First-principles data

Formula, Symmetry, Case, Functional, Remark, Result
otavite (CCdO3), R-3c, (10-10)-plane biaxial strain: -0.75%, DFT-PBEsol, doubtful, hole mass (harmonic mean over directions) 1.657 m_e
KO6ScSn2, Pmm2, -, PBE+U, doubtful, hole mass (harmonic mean over directions) 2.829 m_e
TiWO5, Pmc21, +1% biaxial strain in the (001) plane, DFT-PBE, doubtful, hole mass (harmonic mean over directions) 4.006 m_e
SSeW, Cm, +1.5% uniaxial strain parallel to [010], vdW-DF-cx, -, "hole mass (harmonic mean over directions) 0.733 m_e; energy relative to the unstrained cell 2.807 meV/atom; uniaxial stress, positive in tension 3.043 GPa"
Nb2O6Pb, R3, "ε_biax = +1.5% in the (0001) plane, all other strains zero", DFT-PBE, -, hole mass (harmonic mean over directions) 2.191 m_e
CuLi2NaSe4Zr, P-42m, -, DFT-PBE, doubtful, hole mass (harmonic mean over directions) 1.845 m_e
ordered Al0.5Sc0.25In0.25N, P2/m, +0.8% uniaxial strain parallel to [001], DFT-r2SCAN, doubtful, hole mass (harmonic mean over directions) 0.576 m_e
Ag2BaGeS4, I-42m, (001)-plane biaxial strain: +3%, DFT-PBE, doubtful: the gap is so narrow that the bands may be inverted, hole mass (harmonic mean over directions) 0.520 m_e
MgO3Si, C2/m, (001)-plane biaxial strain: +2%, DFT-PBEsol, doubtful, hole mass (harmonic mean over directions) 4.227 m_e
YNbO4, Cmmm, at 3 GPa, DFT-PBE, -, hole mass (harmonic mean over directions) 2.302 m_e
Hf3SnO8, Pm-3m, -, r²SCAN+rVV10, -, hole mass (harmonic mean over directions) 0.904 m_e
O6Si2Ti, C2, -, DFT-r2SCAN, -, hole mass (harmonic mean over directions) 2.775 m_e
SnSi4C5, R3m, -1.5% biaxial strain in the (0001) plane, DFT (LDA), -, "hole mass (harmonic mean over directions) 0.604 m_e; energy relative to the unstrained cell 8.739 meV/atom; mean in-plane stress, positive in tension -8.683 GPa"
delafossite CuN2Ta, -, (10-10)-plane biaxial strain: +0.8%, GLLB-SC, -, hole mass (harmonic mean over directions) 0.439 m_e
In3AlO6, R3, +4.5% shear strain between [11-20] and [0001], DFT-PBE, doubtful, hole mass (harmonic mean over directions) 2.396 m_e
β-quartz O2Si, -, (10-10)-plane biaxial strain: -1.2%, WC, doubtful, hole mass (harmonic mean over directions) 2.801 m_e